DFT results

With DFT-r2SCAN, we obtain for TiW [Cmmm] (remark: the magnetic order is undecided) a total magnetic moment per atom of 0.07 μB/atom.
Calculations on the (11-20) surface plane of ordered Mg0.2Zn0.8Te [P3m1] with r2SCAN+rVV10 yield a surface energy γ of 0.39 J/m².
Calculations on α-Co3Sn2 with DFT-r2SCAN yield a hyperbolic bandwidth of 0.00 eV, a C* of 7, a CIELAB lightness of 77.3, a colour coordinate a* of 1, a colour coordinate b* of 7 and a lowest plasma energy Ep over electric-field directions of 3.37 eV.
With DFT-r2SCAN, we obtain for Co4Pt5 [I4/mmm] an average volume per atom of 13.6 Å3/atom.